Compound	Space group	Case	Method	Remark	Result
amorphous InGaO_x (In/Ga = 3/1)	-	Ga atom (bonded to 4 O; 3.31 Å from the defect) at interstitial H (charge +1; as a hydroxyl; nearest metals In at 2.8 Å, Ga at 2.9 Å, In at 2.9 Å, In at 3.1 Å and In at 3.1 Å)	LAK on r²SCAN geometries	such values missed their lab check; a learned potential made the glass; includes a lasting rearrangement of the glass	C_Q(⁷¹Ga) -10.8 MHz
the reaction W(CO)* → W* + CO* on W(110)	-	-	RPBE//rev-vdW-DF2	the top lies below the separated reactants or products	activation energy (E_a) relative to the adsorbed reactant state 0.07 eV
reaction between adsorbed Sc(CH3CH(CH2)CH3)Br2 and adsorbed atomic hydrogen giving adsorbed ScBr2 and CH3CH(CH3)CH3 on the (111) surface of Al3Sc terminated by aluminum and scandium	-	-	rev-vdW-DF2	this method puts whole depositions too far uphill	reaction energy with each species adsorbed separately 0.01 eV
elementary step CHCNC* → CHC* + CN* on IrAl(110) with mixed Al/Ir termination	-	-	RPBE//rev-vdW-DF2	-	activation energy (E_a) relative to the adsorbed reactant state 0.26 eV
initially bare CoSi2(111), ending in a Si-Co-Si trilayer, after adsorbing 8.2 F per nm²	-	reaction HF(g) → F(surface) + 1/2 H2(g), 1.10 nm² cell	r²SCAN+rVV10	not checked against measurements	mean ΔE_rxn from zero up to this coverage -1.64 eV
ferroelectric orthorhombic hafnium dioxide	-	H hopping between interstitial positions, path: the lowest for long-range travel along one line, charge +1	DFT-HSE06	a rival form or path lies close; not checked against measurements	migration volume ΔV_m = ∂E_m/∂P 0.4 Å³; ∂E_m/∂ε_biax in the (001) plane, tensile strain positive -44 meV/%; change in migration barrier per unit tensile strain, uniaxial stress along [100] -14 meV/%
gas-phase reaction Ga(OMe)3 + HF → GaF(OMe)2 + MeOH	-	-	CCSD(T)//PBE0-D3(BJ)	not checked against measurements	reaction enthalpy at 298 K -21.2 kJ mol⁻¹
gas-phase reaction Zr(NHiPr)(NMe2)3 → ZrH(NMe2)3 + HN=CMe2	-	-	transition-state theory on CCSD(T)//PBE0-D3(BJ)	not checked against measurements; the saddle lies below the separated products	log10 of the high-pressure-limit rate constant in s⁻¹ at 200 °C -3.5; log10 of the high-pressure-limit rate constant in s⁻¹ at 300 °C -0.6; log10 of the high-pressure-limit rate constant in s⁻¹ at 400 °C 1.5
splitting of surface-bound MoO2NBr into surface-bound MoO2N and one bromine adatom on the (001) face of beta-Mo2N terminated by molybdenum and nitrogen	-	-	rev-vdW-DF2	this method missed its lab check	activation energy (E_a) relative to the adsorbed reactant state 0.02 eV
the gas-phase dissociative ionization e⁻ + GeHEt → GeEt⁺ + H + 2 e⁻	-	-	PBE0-D3(BJ)//ωB97X-D3(BJ)	not checked against measurements	reaction threshold energy from thermochemistry at 0 K 9.62 eV
gas-phase reaction Ag(NEtMe) → AgH + MeN=CHMe	-	-	PBE0-D3(BJ)	-	imaginary frequency of the transition state (absolute value) 1022 cm^-1; interatomic distance between carbon and hydrogen in the transition state, for the bond that breaks 1.465 Å; interatomic distance between silver and nitrogen in the transition state, for the bond that breaks 2.346 Å; transition-state Ag-H bond length (bond being formed) 1.859 Å
a-InGaZnO (In:Ga:Zn = 1:3:6)	-	Ga atom (bonded to 4 O at 1.79 to 1.89 Å), defect-free, quenched sample 3	r²SCAN with semicore states	such values missed their lab check; a learned potential made the glass	C_Q(⁷¹Ga) -17.3 MHz
amorphous InGaO_x (In/Ga = 1/1)	-	In atom (neighbours O at 2.09, 2.14, 2.18, 2.19, 2.28 and 2.35 Å; nearest metal Ga at 3.02 Å; 5.27 Å from the defect) at an O vacancy (charge +1; the missing O was bonded to 3 In; nearest metals In at 2.0 Å, In at 2.1 Å, In at 2.5 Å, Ga at 3.4 Å and In at 3.4 Å)	LAK on r²SCAN geometries	not checked against measurements; a learned potential made the glass; the isotropic part lacks core polarization; this form is never the stable one in HSE06	¹¹⁵In isotropic hyperfine coupling constant 31.5 MHz; ¹¹⁵In HFCC (smallest-magnitude principal component) 30.6 MHz; principal value of A(¹¹⁵In) with the second-largest magnitude 30.8 MHz; strongest principal hyperfine coupling to the indium-115 nucleus 33.2 MHz
Ru(0001) surface with a 1/4 ML p(2×2) oxygen adlayer in hcp hollow sites	-	F atom (in a molecule with no bond to the surface; bonded to Cl; F-Cl 1.70 Å) of intact adsorbed ClF3, coverage 0.99 per nm²	r²SCAN ΔSCF on r²SCAN+rVV10 geometries	its lab check passed, but had no case like this; partly dissociated, with a bond stretched by over 18%; at best metastable, as a reacted form is lower; a charge-transfer final state, so the main line may lie higher	F 1s BE (vs. E_F, one-point calibration to experiment) 683.03 eV
Ca–Ru pair (neutral atoms, isolated)	-	lowest electronic state found, relative to the separate atoms	scalar-relativistic CCSD(T)	not checked against measurements	interatomic potential at 0.7 Å 525.8 eV; interatomic potential at 0.8 Å 305.3 eV; interatomic potential at 0.9 Å 180.2 eV; interatomic potential at 1 Å 109.3 eV; interatomic potential at 1.1 Å 67.46 eV; interatomic potential at 1.2 Å 41.59 eV
an α-In2Se3-type monolayer of In2Se3	-	relaxed from a polar start, fourfold metal below and sixfold above	HSE06 on r²SCAN+rVV10 geometries	not checked against measurements; another form is lower than the polar one	perpendicular 2D polarization P_⊥ (positive from bottom to top) -12.36 pC/m; out-of-plane electrostatic potential difference Δφ, vacuum above minus below -1.396 V
L12 Mg3In	-	-	r²SCAN + Boltzmann transport with electron-phonon scattering	this method missed its lab check on Hall coefficients for a constant mean free path; the functionals disagree on the Hall coefficient's sign	ordinary R_H (295 K, B → 0) 0.387 ×10⁻¹⁰ m³/C; phonon-limited Hall mobility μ_H at 295 K 6.3 cm2/V·s
aqueous species TiF(H2O)5³⁺	-	octahedral, singlet	B3LYP-D4/C-PCM with 12 explicit outer waters	-	mean length of the Ti–F bonds 1.793 Å; mean Ti–O(water) bond distance 1.983 Å; hydrogen-bond number N_HB (donor: solute, acceptor: outer waters) 10; total number of HBs accepted from the outer solvating waters 0.00
the aqueous cleavage of the Ge-O bond of GeF3-OSiH3 (a cluster model of SiGe's oxide) by HF	-	3 further explicit waters, etchant at 1 mol/L, associative path	r²SCAN-D4/SMD//B3LYP-D4	this method missed its lab check	relative Gibbs energy of the pre-reactive complex (25 °C, separated reactants as zero) 32.1 kJ mol⁻¹; G_rel of the 1st intermediate (adduct, T = 25 °C, referenced to separated reactants) -21.7 kJ mol⁻¹; ΔG‡ of TS2 (Ge–F bond making with H transfer, 25 °C) measured from the separated reactants -4.9 kJ mol⁻¹; Gibbs free energy change from the separated reactants to the second intermediate, an adduct, at 25 °C -52.3 kJ mol⁻¹; Gibbs free energy of the third intermediate (adduct) relative to the separated reactants at 25 °C -59.1 kJ mol⁻¹; Gibbs free energy of the fourth intermediate (adduct) relative to the separated reactants at 25 °C -36.4 kJ mol⁻¹
pre-reaction complex of the gas-phase reaction MoCl5 + HOSiH2OSiH2OH → Mo(OSiH2OSiH2OH)Cl4 + HCl	-	doublet; path: proton relay through the neighboring OH; second reactant: a molecular model of a pair of neighbouring silanols; surface modeled: silica	ωB97X-D3(BJ)	-	r_Mo–O (bond formed during the reaction) 2.21 Å; Mo-O Mayer bond order (bond formed by the reaction) 0.33; r_H–Cl (bond formed during the reaction) 3.40 Å; H-Cl Mayer bond order (bond formed by the reaction) 0.00; r_H–O (bond formed during the reaction) 1.79 Å; H-O Mayer bond order (bond formed by the reaction) 0.07
orthorhombic Au3 Zr1	Pmmn	with the a axis shorter than b	DFT-r2SCAN	not checked against measurements	spin-summed Fermi surface area 22.0 Å⁻²; average carrier speed at the Fermi level 5.57 ×10⁵ m/s; N(E_F) 0.481 states/(eV atom)
the reaction AlH2(Cp)* → AlH(Cp)* + H* on Al-terminated Al3Ti(110)	-	-	harmonic transition-state theory on rev-vdW-DF2	this method missed its lab check on barriers	log10(k_f/s⁻¹) at 200 °C 8.9; log10(k_f/s⁻¹) at 300 °C 9.7; log10(k_f/s⁻¹) at 400 °C 10.4; log₁₀(k_−1/s⁻¹), reverse step, per site with θ = 1 for each reacting adsorbate, T = 300 °C 10.4; log10 of the reactive sticking coefficient at 300 °C 0.0
clean Ir(111) surface	-	C atom (bonded to 3 H and Ga; C-Ga 1.95 Å; one of 2 alike) of intact adsorbed GaMe3, coverage 0.98 per nm²	RPBE ΔSCF on r²SCAN+rVV10 geometries	its lab check passed, but had no case like this; at best metastable, as a reacted form is lower	C 1s BE (vs. E_F, one-point calibration to experiment) 283.57 eV
H2O adsorbed on bare Ta(110)	-	coverage 0.81 per nm², intact	rev-vdW-DF2	the same calculation in r2SCAN+rVV10 missed its lab check; at best metastable, as a reacted form is lower in r2SCAN+rVV10	adsorption energy (negative if bound) -0.69 eV